First-principles data

When the entrance-channel complex of gas-phase protonolysis, ZnCl$_{2}$ + (CH$_{3}$)$_{3}$CNH$_{2}$ → Zn((CH$_{3}$)$_{3}$CNH)Cl + HCl (singlet state) is calculated with ωB97X-D3(BJ), the entropy relative to the separated reactants at 298 K and 1 bar is -142.0 J/(mol K) and the Hirshfeld charge of the first reactant fragment is -0.28 e. We ran ωB97X-D3(BJ) on the product complex of the gas-phase ligand exchange Rh(hfac)(CO)2 + SiH2I2 → RhI(CO)2 + SiH2IOC(CF3)(CHC(CF3)(O)) (singlet; hfac: hexafluoroacetylacetonate) and found that its entropy relative to the separated reactants at 298 K and 1 bar is -182.8 J/(mol K), its Rh···I separation in the additional bonding contact between the reactants is 2.64 Å, its order of the additional rhodium-iodine bond between the two reacting species from Mayer analysis is 0.58 and its Hirshfeld charge of the first reactant fragment is 0.11 e.